Compound  Space group  Method  Remark  Top optical phonon [cm⁻¹]
orthorhombic CoTaNbSb₃  I2₁2₁2₁, orthorhombic  PET-OMat-S (machine-learned potential)  without LO-TO splitting  227